tetragonal RuPtCuAl6 (P4mm) by DFT-r2SCAN -> mean atomic volume 16.8 Å3/atom
(010) orthorhombic SnGeTe3 surface (Ima2), 18.9 Å thick film by DFT (LDA) -> surface formation energy 0.22 J/m^2
(11-20) hexagonal KBaSb surface (P63/mmc), 11.9 Å thick film by DFT-HSE06 -> calculated lowest direct band-gap energy E_dir 0.628 eV
orthorhombic Mg6Zr3Sc5 (Amm2) by DFT-r2SCAN (remark: doubtful: the cell and its end members may not have kept one structure) -> alloy formation enthalpy from the I4/mmm parent compounds Mg3Zr4 and Mg3Sc4 -18.18 meV atom⁻¹